* tetragonal Pt₈Al(301) slab (I4/mmm, tetragonal): RPBE non-dissociative H₂O adsorption energy with the RPBE functional -0.38 eV
* tetragonal ScPt₅Ga₂(001) slab (I4/mmm, tetragonal): RPBE non-dissociative H₂O adsorption energy with the RPBE functional -0.21 eV
* hexagonal Mg₆CdBi(0001) slab (P6̄m2, hexagonal): RPBE non-dissociative H₂O adsorption energy with the RPBE functional -0.25 eV
* Ni13Pt11 (P-3m1), (0001) surface: RPBE non-dissociative H₂O adsorption energy with the RPBE functional -0.16 eV
* Mo3S3Br (R-3), (10-11) surface: RPBE non-dissociative H₂O adsorption energy with the RPBE functional -0.51 eV